Simulation summary

Task: estimate the r²SCAN+rVV10 result for BaCaAs2 (P-6m2) (at 600 K).
Answer: third- to second-order force ratio F_3/F_2 in percent at classical thermal displacements 30, percentage contribution of four-phonon processes to the scattering of heat-carrying phonons 12 and percentage contribution of tunneling to thermal conductivity 3

Task: estimate the HSE06+SOC result for negative charge carriers (e⁻) in tetragonal ordered Ga₀.₅Al₀.₅Sb (No. 115).
Answer: thermoelectric power (TEP) at 600 K with doping of 1e+18 per cubic centimetre -415 uV/K, thermoelectric power (TEP) at 600 K with doping of 1e+19 per cubic centimetre -228 uV/K and thermoelectric power (TEP) at 600 K with doping of 1e+20 per cubic centimetre -107 uV/K